Cl-for-O substitution in amorphous In-Ga oxide with 1 In to every 5 Ga, charge -1, as a chloride ion, with two electrons trapped near it, with Cl bonded to Ga at 2.33 Å; r2SCAN (remark: a learned potential made the glass); highest harmonic wavenumber of the defect's atoms, with the host held: 264 cm-1; Bader charge of that Cl: -0.68 e
wz-AlN with a cation-site Y concentration of 16.7%, (0001)-oriented film at -2% epitaxial strain, biaxial, one Al40Y8N48 special quasirandom structure, uniform switching through the hexagonal layered (h-BN-type) phase; r²SCAN+rVV10; spontaneous polarization (half the charge switched along c): 131.0 μC/cm²; mean travel of the anions relative to the cations: 1.245 Å; effective charge of an anion over its travel: -2.93 e